crystal & method & height of Ir above the clean surface's top atoms [Å] & displacement of Ir from the lattice site [Å] & distance from Ir to the nearest Al [Å] & Bader charge of Ir [e] & largest displacement of a host atom [Å] \\
\hline
Al/Sc-terminated Al3Sc(111) with one Sc atom 0.2 Å below the surface replaced by Ir & rev-vdW-DF2 & -0.67 & 0.47 & 2.47 & -2.99 & 0.12 \\